Simulation summary

compound & case & functional & remark & net Ni loading per cycle at T = 400 °C [atoms/nm²] \\
\hline
thermal ALD of Ni on an Ni(111) substrate with sequential Ni(EtCp)2 and H$_{2}$ exposures, Ni(EtCp)2 first & doses: 10 Pa for 2 s then 100 Pa for 10 s, with 5 s purges & a mean-field microkinetic model on r2SCAN+rVV10//rev-vdW-DF2 (worse than guessing on published processes) & this model missed its lab check; the model has no sink for the precursor's carbon, so any that stays limits growth; self-limited growth, with solid C favoured & 0.79 \\